Formula; Space group; Theory; Remark; Energy of mixing from V and Cr in the Im-3m structure [meV/atom]
VCr3; Fm-3m; DFT-PBEsol; doubtful; -68.67